| Crystal | Symmetry | System | Method | Remark | Result |
|---|---|---|---|---|---|
| ordered Mg0.25Hg0.75S0.5Te0.5 | R3m | - | r2SCAN+SOC | - | calculated band gap 0.0 eV |
| ordered Mg0.5Hg0.5Se | I-42d | - | TM | - | volume 27 Å³/atom |
| PdCoGe2Si2 | R-3m | - | PET-OMat-S (machine-learned potential) | - | formation energy -0.3 eV/atom |
| NiTi6As2 | P-62m | - | GGA-PBEsol | - | lowest optical phonon at the zone centre (negative if imaginary) 149.3 cm⁻¹; resistivity from phonons at 300 K (in the basal plane) 140.8 μΩ cm; resistivity from phonons at 300 K (along c) 25.09 μΩ cm; electron-phonon coupling constant λ 0.474; electrons' mean free path at 300 K 2.816 nm |
| LiTiRhSi | F-43m | - | GGA-PBEsol | - | static dielectric constant 31 |
| Al2NP | R3m | on the lattice of Ga2NP | HSE | - | calculated smallest direct gap 0.426 eV |
| K2CuCl | Cmcm | - | HSE | - | calculated band gap 0.0 eV |
| Nb3Te2 | I4/mmm | -1% biaxial strain in the (001) plane | HSE06+D3(BJ) | - | density of states within about 0.2 eV of the Fermi level 0.428 states/eV per atom; energy relative to the unstrained cell 4.583 meV/atom; mean in-plane stress, positive in tension -3.505 GPa |
| NaIn3P2Te2 | P-4m2 | -3% biaxial strain in the (001) plane, other dimensions held | CHGNet 0.3.0+D3(BJ) (machine-learned potential) | - | energy relative to the unstrained cell 11.33 meV/atom; mean in-plane stress, positive in tension -2.042 GPa |
| Pd3LaSi | P4mm | - | r²SCAN | - | resistivity times mean free path, ρλ (along c) 12.13 10⁻¹⁶ Ω m² |
| TiSTe | P-6m2 | on the lattice of MoSTe | r2SCAN+D3(BJ) | - | calculated band gap 0.0 eV |
| Ag2SrSnCl6 | R3 | - | r2SCAN+SOC | - | volume 28 Å³/atom |
| Lu2MgO4 | Cmce | on the lattice of MgLa2O4 | HLE17 | - | calculated smallest direct gap 4.357 eV |
| Ni5Fe | P4/mmm | - | r²SCAN | without LO-TO splitting | highest zone-center phonon 295 cm-1 |
| Ge3Si7 | Imm2 | on the lattice of Sn3Si7 | HSE | - | calculated smallest direct gap 1.150 eV |
| ordered InP0.4As0.6 | Cm | at 1.5 GPa | GFN1-xTB (tight binding) | - | lowest optical phonon at the zone centre (negative if imaginary) 17.41 cm⁻¹ |